Simulation summary

Crystal & Space group & Case & Functional & Remark & Defect formation energy [eV] \\
\hline
ZrAgYS$_4$ & Imma & neutral S monovacancy ($\mathrm{V_{S}}$) (next to 1 Ag, 1 Y and 2 Zr), pure-element reservoirs, 28-atom supercell & DFT-PBEsol & - & 3.4 \\
BiSn$_2$Pd$_9$ & P4/mmm & neutral Sn-on-Pd antisite ($\mathrm{Sn_{Pd}}$) (site 3 of 4), pure-element reservoirs, 24-atom supercell & SCAN+rVV10 & doubtful: it includes the strain energy of another functional's geometry & 1.6 \\
Mg2ZrPt3 & P-3m1 & neutral Pt vacancy (next to 5 Mg and 3 Zr), 36-atom cell, from the pure elements & DFT-HSE06 & doubtful: it includes the strain energy of another functional's geometry & 1.8 \\
PbK$_2$SSe & P$\bar{1}$ & neutral S-on-Se antisite ($\mathrm{S_{Se}}$), pure-element reservoirs, 30-atom supercell & SevenNet-0+D3(BJ) (machine-learned potential) & doubtful: it relaxed to a cell whose proportions differ from the given one's by over 8% & -0.1 \\
RuScK$_2$O$_6$ & Fm$\bar{3}$m & neutral Sc-on-K antisite ($\mathrm{Sc_{K}}$), pure-element reservoirs, 40-atom supercell & DFT-PBEsol & - & -4.5 \\
PtRhV$_2$ & Cmmm & neutral vanadium-on-Pt antisite, pure-element reservoirs, 32-atom supercell & DFT-r2SCAN & - & 1.6 \\
GaY$_2$Si$_2$ & P4/mbm & neutral Ga monovacancy ($\mathrm{V_{Ga}}$), pure-element reservoirs, 30-atom supercell & mBEEF & doubtful: it includes the strain energy of another functional's geometry & 1.0 \\
Al5PAs2Sb2 & R3m & neutral Al vacancy (site 1 of 5), 40-atom cell, from the pure elements & DFT-PBEsol & doubtful & 2.8 \\
NiPdScMg & F$\bar{4}$3m & neutral Mg monovacancy ($\mathrm{V_{Mg}}$), pure-element reservoirs, 32-atom supercell & MACE-MPA-0 (machine-learned potential) & - & 2.2 \\
Au$_2$Pd$_7$Ta$_3$ & I4/mmm & neutral Au-on-Pd antisite ($\mathrm{Au_{Pd}}$) (next to 2 Au, 6 Pd and 4 Ta), pure-element reservoirs, 24-atom supercell & DFT-PBEsol & - & 0.8 \\
AlGa$_2$Ca$_4$ & R$\bar{3}$m & neutral Ga self-interstitial ($\mathrm{Ga_{i}}$), pure-element reservoirs, 28-atom supercell & DFT-PBEsol & - & -0.9 \\
Al$_4$Au$_8$Y & P$\bar{1}$ & neutral Au-on-Al antisite ($\mathrm{Au_{Al}}$), pure-element reservoirs, 26-atom supercell & DFT-r2SCAN & - & 0.8 \\
Zr2V3W & R-3m & neutral V vacancy, 24-atom cell, from the pure elements & DFT-HSE06 & doubtful: it includes the strain energy of another functional's geometry & 2.6 \\
In$_7$Ag$_4$Au & Amm2 & neutral Ag monovacancy ($\mathrm{V_{Ag}}$), pure-element reservoirs, 24-atom supercell & PET-MAD-S 1.6 (machine-learned potential) & - & 0.3 \\
InRhZrMg & F$\bar{4}$3m & neutral Zr monovacancy ($\mathrm{V_{Zr}}$), pure-element reservoirs, 32-atom supercell & PET-OMat-S (machine-learned potential) & - & -0.2 \\
CdMgSSe & Cm & neutral Cd self-interstitial ($\mathrm{Cd_{i}}$), pure-element reservoirs, 36-atom supercell & mBEEF & doubtful: it includes the strain energy of another functional's geometry & 3.0 \\
ZrTe & - & neutral Te vacancy in a sheet, 36-atom cell, Zr-rich & r²SCAN+D3(BJ)-ATM & doubtful: it includes the strain energy of another functional's geometry & 1.1 \\
La$_2$PTe & R3m & neutral Te self-interstitial ($\mathrm{Te_{i}}$), pure-element reservoirs, 28-atom supercell & DFT-PBEsol & - & 1.0 \\
Sr2HfIrO6 & C2/m & neutral Sr interstitial, 30-atom cell, from the pure elements & r²SCAN+rVV10 & doubtful: it includes the strain energy of another functional's geometry & 1.9 \\
MnMg$_3$N$_3$ & P$\bar{3}$ & neutral N monovacancy ($\mathrm{V_{N}}$), pure-element reservoirs, 42-atom supercell & DFT-PBEsol & - & 2.8 \\
Cr$_5$V$_3$ & Im$\bar{3}$m & neutral Cr monovacancy ($\mathrm{v_{Cr}}$) (next to 8 Cr), chromium-rich, 32 atoms/cell & DFT-PBEsol & - & 4.2 \\
Al$_2$ZnLaSi & I4mm & neutral La monovacancy ($\mathrm{V_{La}}$), pure-element reservoirs, 25-atom supercell & TPSS & doubtful: it includes the strain energy of another functional's geometry & 3.5 \\
Mo$_4$TaCN$_4$ & P3m1 & neutral N monovacancy ($\mathrm{V_{N}}$) (site 3 of 4), pure-element reservoirs, 40-atom supercell & r²SCAN+D3(BJ) & - & 1.4 \\
Ta2WMoC4 & P3m1 & neutral C vacancy (next to 3 Mo and 3 Ta), 32-atom cell, from the pure elements & DFT-r2SCAN & - & 1.5 \\